Computed values

r2SCAN-L predicts that SSc3 (Cmcm, #63) (under uniaxial strain of +3% in the [010] direction) has a density of states within about 0.2 eV of the Fermi energy of 0.905 states/eV per atom.
MACE-MPA-0 (machine-learned potential) predicts that Ba2Lu2O5 (Ima2, #46) (+0.75% isotropic strain within the (100) plane) has a cell volume per atom of 18 Å³ per atom.
MS-PBEl gives AuNiSn (P-62m, #189) (+1.6% isotropic strain within the (11-20) plane) a calculated energy band gap of 0.0 eV.
PBEsol predicts that TiC (P-6m2) (on the lattice of MoC) has a density of states within about 0.2 eV of the Fermi energy of 0.217 states/eV per atom, a stiffness matrix element C11 of 114.8 GPa, a stiffness matrix element C12 of 470.7 GPa, a stiffness matrix element C13 of 139.6 GPa, a stiffness matrix element C33 of 548.1 GPa and a stiffness matrix element C44 of -59.63 GPa.
PET-OMat-S (machine-learned potential) predicts that MgBeGe2P4 (I-4) has a G_VRH of 42.12 GPa, a VRH Young's modulus of 105.5 GPa, a stiffness matrix element C11 of 109.3 GPa, a stiffness matrix element C12 of 51.30 GPa, a stiffness matrix element C13 of 51.81 GPa and a stiffness matrix element C33 of 112.7 GPa.
r2SCAN gives NiPt2Zn (I4/mmm, #139) (FM spin arrangement) a lattice parameter along the a axis of 3.927 Å, a c lattice constant of 7.089 Å, a D_calc of 15.62 g/cm3 and an average nearest-neighbor distance of 2.645 Å.
SevenNet-0 (machine-learned potential) predicts that KNdSe2 (R-3m, #166) (remark: not the ground state) has a cell volume per atom of 32 Å³ per atom.
EAM (force field) predicts that Cu7Pt5 (Cmmm, #65) has a lowest zone-center optical phonon frequency (negative if imaginary) of 42.15 cm-1.
mBEEF gives STeW (F-43m, #216) a calculated energy band gap of 0.0 eV.
PET-MAD-S 1.6 (machine-learned potential) gives CsKMgPb (Ama2, #40) a ΔHf of -0.2 eV/atom.
r2SCAN predicts that Ga3Ti2Zn (Cmmm, #65) ([100] axis strained by -1.5%, remaining dimensions unchanged) has a density of states within about 0.2 eV of the Fermi energy of 0.397 states/eV per atom, a strain energy Es of 2.423 meV/atom and a uniaxial stress σ (positive in tension) of -3.437 GPa.
HSE06+D3 predicts that N2O (dinitrogen oxide) (Pnma, #62) (+1.12% shear deformation between [001] and [100]) (remark: doubtful) has a hole conductivity effective mass (directional harmonic mean) of 3.663 m_e.
MS2 predicts that Nb4O5 (P42/nmc, #137) (+1.2% isotropic strain within the (100) plane) has a calculated energy band gap of 0.0 eV.
PET-OMat-S (machine-learned potential) predicts that Nb6W (C2/m, #12) has a cell volume per atom of 18 Å³ per atom.
SevenNet-l3i5 (machine-learned potential) predicts that CuIrTi6 (Pm-3, #200) has a longitudinal sound velocity vl (polycrystalline) of 5.140 km s⁻¹, a polycrystalline transverse sound velocity of 2.377 km s⁻¹ and a θD^el of 318.9 K.
HSE06 predicts that SnMnS3 (P21/m) (on the lattice of CoMnS3) has a calculated energy band gap of 0.0 eV.
r2SCAN+D3(BJ) predicts that C7H3ClN2O2 (P-1) (at 3 GPa) (remark: doubtful) has a hole conductivity effective mass (directional harmonic mean) of 2.829 m_e.
rev-vdW-DF2 gives Cd2MgO4Sn (Imm2, #44) a density of states within about 0.2 eV of the Fermi energy of 0.018 states/eV per atom.
HSE06 predicts that As2Ca3La3PS3 (Cm, #8) (same cell size and shape as Ca3Y3As2PS3) (remark: doubtful) has an electron effective mass of 0.28 m_e.
HSE06 gives Ag3BiSe4 (Pmn21) (remark: doubtful: it includes the strain energy of another functional's geometry) a ΔHf of -0.1 eV/atom.
r2SCAN gives Cu2HgS2Se2Sn (Fmm2, #42) (+0.8% isotropic strain within the (001) plane) a strain energy Es of 0.525 meV/atom and an average in-plane stress (tensile positive) of 0.529 GPa.
PBEsol+SOC predicts that Fe2I2O4Sr3 (I4/mmm, #139) has a density of states within about 0.4 eV of the Fermi energy of 0.405 states/eV per atom, a largest atomic spin magnetic moment of 3.111 μ_B and a largest orbital moment magnitude on any atom of 0.044 μ_B.
HSE06 predicts that Na2SSe3SnZn (Cm, #8) has a calculated minimum direct band gap of 1.694 eV.
SevenNet-0 (machine-learned potential) gives Au3GeSr (P4/nmm, #129) a ΔHf of -0.5 eV/atom.